DFT results

Calculations on MoOF4 adsorbed on model native oxide of Cu: Cu2O(100), bridging OH coverage 5.6 per nm² (1.43 nm² cell) with r2SCAN+rVV10 (remark: an electron probably moves on adsorption) yield a change in the cell's dipole moment on adsorption (positive if its positive end points outward) of -0.90 e Å, a zero-point correction to the adsorption energy of 0.03 eV and a harmonic entropy of adsorption (250 °C, 1 bar) of -175 J/(mol K). Calculations on aqueous-phase B–F bond scission of [B(OH)2F-F]⁻ by OH⁻ (3 further explicit waters, etchant at 1 mol/L, dissociative path) with ωB97M-V/SMD//B3LYP-D4 (remark: this method missed its lab check; continuum solvation is poor at so high a charge) yield a Gibbs energy barrier at 25 °C (largest rise from the reactants or any minimum reached first) of 77.0 kJ/mol, a log10 of the Eyring rate per bond in s⁻¹ (25 °C, 1 mol/L of etchant) of -0.7 and a log10 of the second-order Eyring rate constant per bond in L mol⁻¹ s⁻¹ (25 °C, dilute limit) of -0.7. Calculations on C in the Σ = 5 (210) symmetric tilt boundary of fcc Rh, tilt axis [001] (1.24 solute atoms per nm²) with DFT-PBEsol (remark: the same calculation in r2SCAN missed its lab check) yield a segregation energy from its most stable site in bulk Rh (negative if bound) (most stable site) of -1.09 eV. Calculations on the reaction N2* → 2 N* on Si-terminated CoSi2(111) precovered with 16.1 Si per nm² (1.12 nm² cell) with RPBE//rev-vdW-DF2 (remark: the surface itself rearranges) yield an activation barrier from the adsorbed reactant of 2.52 eV, an energy of the transition state relative to the gas-phase reactant of 2.57 eV and an energy of the transition state less that on the clean surface, both relative to the gas of -0.43 eV.